Simulation summary

## a single Nb adatom at an A step (with a square microfacet) of Ir(111)
r²SCAN+rVV10 results
distance to the nearest Ir atom (at the step's foot): 2.49 Å
Bader charge (at the step's foot): 1.36 e
magnitude of its Hirshfeld spin moment (at the step's foot): 0.00 μB